First-principles data

Formula  Symmetry  Theory  Average volume per atom [Å³ per atom]
tetragonal LaOs₄Ge₆  I-42m, no. 121  r2SCAN  18.1